DFT results

Q: What does r2SCAN meta-GGA give for near-interface Zn_Hf in an a-HfO₂/a-InGa₃Zn₂O₈ stack (6-coordinated site (all O) in amorphous HfO₂, 0.9 Å away from interface 2) (remark: one site in one model; a metastable level in HSE06; the glass itself may hold the carrier; involves a charge at which the stack's own anions bond to each other; the same calculation in HSE06 missed its lab check)?
A: The transition level above valence band of amorphous InGa3Zn2O8 (0/-1) is 0.78 eV.

Q: What does HISS give for near-interface C_O plus H in an a-Al₂O₃/a-InGa₃Zn₂O₈ stack (z = 5.9 Å into amorphous InGa₃Zn₂O₈, with z = 0 at interface 1) (remark: one site in one model; the glass itself may hold the carrier; the passivant doesn't stay bonded at the defect; includes a wider rearrangement of the stack; an unsure charge correction; the same calculation in HSE06 missed its lab check)?
A: The transition level above valence band of amorphous InGa3Zn2O8 (+5/+1) is 3.78 eV.